Calculated properties

| compound | method | distance to the nearest Mo atom (at the easiest hop's saddle) [Å] | height above the clean surface's outermost atom (at the easiest hop's saddle) [Å] | Bader charge (at the easiest hop's saddle) [e] | magnitude of its Hirshfeld spin moment (at the easiest hop's saddle) [μB] |
|---|---|---|---|---|---|
| one titanium atom adsorbed on the bare (001) face of β-phase Mo₂N | rev-vdW-DF2 | 2.31 | 1.43 | 0.73 | 0.00 |